Computed values

| Compound | Symmetry | Case | Method | Remark | Result |
|---|---|---|---|---|---|
| electron-induced cleavage of a free SnH(NH2)2 molecule into neutral SnH(NH2), the NH2⁺ fragment ion and 2 outgoing electrons | - | - | PBE0-D3(BJ)//ωB97X-D3(BJ) | not checked against measurements | thermodynamic threshold energy at 0 K 12.69 eV |
| a-SiO2 surface at a coverage of 4.1 OH/nm² | - | band of the bend of CH bonded to two C and Hf (mixed with the C-C stretch of CH bonded to two C and Hf; the highest in wavenumber of 5 such; 2 modes per cell) at the reacting site before the step O-H* + O-Hf(C5H5)(NMe2)2* → (O)2Hf(C5H5)(NMe2)* + HNMe2 (earlier: HfCp(NMe2)3 binds at O-H and loses NMe2 as HNMe2), computational cell 1.5 nm² in area | r²SCAN+rVV10 | not checked against measurements; one small patch, and a learned potential made the glass | IR intensity per cell with the field normal to the surface 2.1 km/mol |
| the aqueous cleavage of the P-O bond of PO(OH)2-OSi(OH)3 (a cluster model of phosphosilicate glass) by OH⁻ | - | 3 further explicit waters, etchant at 1 mol/L, direct path with no adduct | ωB97M-V/SMD//B3LYP-D4 | this method missed its lab check; the change with temperature is unreliable | ΔG‡ at 80 °C (maximum rise in G from the reactants or any prior minimum) 124.9 kJ/mol; log10 of the Eyring rate constant per bond (s⁻¹) at 80 °C and 1 M etchant -5.6 |
| gaseous LaF3⁻ | - | doublet, anion of: lanthanum trifluoride | ωB97X-D3(BJ) | - | net atomic charge of lanthanum in the Hirshfeld scheme 0.31 e; Hirshfeld atomic charge of each F -0.44 e; Hirshfeld spin density on La 0.98; Hirshfeld N_α − N_β for each F atom 0.01 |
| reaction CCHCHC(CH)CHC* + O* → CCHCHC(C)CHC* + OH* on the Ru(0001) surface | - | - | rev-vdW-DF2 | not checked against measurements | reaction energy E_rxn, non-interacting separate adsorbates 0.50 eV |
| gas-phase ion-pair formation e⁻ + TiCl4(NCMe) → TiCl4⁻ + MeCN⁺ + e⁻ | - | NCMe: acetonitrile | B2GP-PLYP-D3(BJ)//ωB97X-D3(BJ) | not checked against measurements | thermodynamic threshold energy at 0 K 9.84 eV |
| amorphous HfO2 with 6.7×10¹⁴ OH/cm² | - | reaction [C4H4N]* + Hf(NMe2)4 → NMe2* + [C4H4N]Hf(NMe2)3 (Hf(NMe2)4 = tetrakis(dimethylamido)hafnium) at a full inhibitor layer of pyrrole (bound by pyrrole + OH* → C4H4N* + H2O; 3.3 per nm²), less one molecule per cell,, supercell area 1.19 nm², p_gas = 10 Pa | transition-state theory on HSE06-D3(BJ)//r²SCAN+rVV10 | not checked against measurements; from a constrained structure, not a true saddle; one patch of a glass that a learned potential made; the products lie above the transition state; with estimated vibrations | lg(r_net / s⁻¹) per site, competing pathways excluded, T = 150 °C -4.8; lg(r_net / s⁻¹) per site, competing pathways excluded, T = 250 °C -4.9; lg(r_net / s⁻¹) per site, competing pathways excluded, T = 350 °C -5.3 |
| Al8Cu4Y | I4/mmm, tetragonal | r2SCAN-relaxed structure | r2SCAN | - | ρλ along the a axis at constant λ 17.9 ×10⁻¹⁶ Ω m²; ρλ along the c axis at constant λ 16.5 ×10⁻¹⁶ Ω m²; ρ_0λ from the directionally averaged conductivity in the constant-mean-free-path approximation 17.4 ×10⁻¹⁶ Ω m² |
| antipolar orthorhombic (Pbca) ZrO2 with Ce on 18.8% of the cation sites | - | stress-free, one quasi-random Zr26Ce6O64 cell | HSE06 on r²SCAN+rVV10 geometries | not checked against measurements | energy relative to the polar orthorhombic Pca2_1 phase 5.6 meV per formula unit |
| amorphous Si3N4 with NH2 and NH surface densities of 4.3 and 4.3 nm⁻², respectively | - | Cl atom (in Cl3Hf; bonded to Hf; one of 3 alike) of the adsorbed product of the step N-H* + HfCl4 → N-HfCl3* + HCl, at a coverage of 0.86/nm² | r²SCAN ΔSCF on r²SCAN+rVV10 geometries | not checked against measurements; one small patch, and a learned potential made the glass; the surface is metastable, as it has a lower form; the product may have lower forms | Cl 2p3/2 binding energy shift relative to Cl bonded to Hf in gas-phase HfCl4 -3.51 eV; Cl 2p3/2 CLS in the initial-state approximation, relative to Cl bonded to Hf in isolated HfCl4 molecules -2.38 eV; final-state relaxation contribution to the Cl 2p3/2 chemical shift from chlorine bonded to hafnium in the free HfCl4 molecule -1.13 eV |
| the gas-phase dissociation SiH(NiPr2)⁺ → Si(NiPr2) + H⁺ | - | - | ωB97M-V//ωB97X-D3(BJ) | not checked against measurements | ΔE_diss(0 K) 8.98 eV |
| 4H-SiC (P63mc) with Sb on 6.25% of the C sites (3.0×10²¹ cm⁻³) | - | periodic array of neutral dopants, site beside 4 Si (hexagonal), at the undoped r2SCAN lattice, site symmetry 3m, no spin-orbit coupling | r2SCAN | not checked against measurements; another form is close in energy, and other methods may prefer it; the conduction band edge is ill-defined | shift on doping of the fourth-lowest level into which the conduction band edge splits (majority spin) 0.276 eV; spectral weight of the fourth-lowest level into which the conduction band edge splits (majority spin) 27 % |
| NbC | Fm-3m | cleavage on the (211) plane, a cut that shares one atomic plane's atoms between the two sides, with C outermost on one side and Nb on the other | RPBE on rescaled r²SCAN geometries | not checked against measurements; may be of another magnetic state; this cut was chosen for its relaxed work, and a flat one may break fewer bonds | unrelaxed work of separation (both surfaces combined) 7.33 J/m^2; maximum traction under rigid separation (estimated at the r2SCAN peak-traction opening) 49.0 GPa |
| bcc W | - | (001) surface orientation, in-plane transport direction orthogonal to [100], no grain boundaries, purely diffuse surface scattering | r²SCAN + a Boltzmann size-effect model | - | film resistivity ρ at t = 5 nm, T = 295 K 15.5 μΩ-cm; film resistivity ρ at t = 10 nm, T = 295 K 10.7 μΩ-cm; film resistivity ρ at t = 20 nm, T = 295 K 7.85 μΩ-cm |
| gaseous C2H5Br | - | name: bromoethane | ωB97M-V without VV10//ωB97X-D3(BJ) | - | molecular dipole moment 2.07 D; static isotropic electronic polarizability α_iso 7.38 Å3 |
| amorphous In-Ga-Zn oxide (In:Ga:Zn = 2:1:1) | - | O atom (bonded to 1 In, 2 Ga and 1 Zn; 3.51 Å from the defect) at interstitial H (charge +1; as a hydroxyl; nearest metals In at 2.6 Å, In at 2.7 Å, In at 2.7 Å, Zn at 2.8 Å and Ga at 3.2 Å) | r2SCAN | such values missed their lab check; a learned potential made the glass; the sign means little, as η is near 1 | NQCC C_Q for ¹⁷O 2.58 MHz; EFG asymmetry parameter η 0.92 |
| ZnGaInO4 | P2/m, monoclinic | Ga-on-Zn antisite complexed with the Zn vacancy, Ga and Zn ordered in rows, charge 0, spin 1/2, about Cs symmetry, nucleus: In with 6 O at 2.12 to 2.22 Å, 2.22 Å from the atom with the most spin | PBEsol on HSE06 geometries | this charge is never the stable one; the isotropic part lacks core polarization | ¹¹⁵In isotropic hyperfine constant -121 MHz; ¹¹⁵In dipolar hyperfine coupling T (A∥ = A_iso + 2T) 0.06 MHz |
| antiparallel bilayer of CdBr2 on InSe midway between AbbA BaC and AbbA CbA stacking | - | sites labeled bottom to top, uppercase for anions and lowercase for cations, strained to the same lattice parameter | rev-vdW-DF2 | not checked against measurements; sensitive to the choice of valence shells | total energy minus that of the AbbA BaC structure 14.04 meV per unit cell; vertical separation between the closest atomic planes of neighboring layers 3.238 Å |
| gas-phase dissociation FeCp(CO)⁻ → FeCp⁻ + CO | - | - | ωB97M-V//ωB97X-D3(BJ) | not checked against measurements; spin-contaminated | ΔE_diss(0 K) 1.36 eV |
| free-standing (111) slab of polar orthorhombic (Pca21) ZrO2 with 3 cation layers | - | polar axis along c, 4 O per surface replaced by 2 F each, per 46 Å² cell | r²SCAN+rVV10 | not checked against measurements; it may have no barrier to the lower form; only metastable | distance between cation planes 1 and 2, counting from the positively polarised side 3.200 Å; distance between cation planes 2 and 3, counting from the positively polarised side 3.102 Å |
| Pd2LuSi2 | I4/mmm, tetragonal | r2SCAN-relaxed structure | r2SCAN | - | average Fermi velocity 7.08 ×10⁵ m/s |
| H-covered Si(111) | - | reaction GaCl3(g) + H* → GaCl2* + HCl(g) (exchange with a surface group; the two bonds swap partners) at a surface Si atom, slab model with a 1.15 nm² lateral cell | HSE06-D3(BJ)//r²SCAN+rVV10 | not checked against measurements | forward reaction barrier from the adsorbed state 1.33 eV; transition state energy with respect to the isolated reactants 0.60 eV; backward barrier from the adsorbed products 0.94 eV; overall activation energy, largest rise from any state to a later one, with desorption included 1.33 eV |
| Si–Br bond scission via acid hydrolysis with H3O⁺(aq) in the post-halogen-etch silicon model cluster SiH(SiH3)2–Br | - | 3 extra explicit H2O, [etchant] = 1 M, associative pathway | ωB97M-V/C-PCM//B3LYP-D4 | this method missed its lab check; no saddle was found, so a constrained structure stands in for it; probably too high, as the hydronium must stay beside the bond | Gibbs free energy of the first transition state (Si-O bond formation) relative to the separated reactants at 25 °C 68.6 kJ/mol |
| wz-ZnO with a cation-site Mg concentration of 50% | - | (0001)-oriented film at -3% epitaxial strain, biaxial, one Zn24Mg24O48 special quasirandom structure, uniform switching through the hexagonal layered (h-BN-type) phase | r²SCAN+rVV10 | not checked against measurements | ferroelectric switching energy barrier 372.8 meV per formula unit; energy of the polarization-reversed state with respect to the starting state, for a fixed dopant arrangement -0.1 meV per formula unit |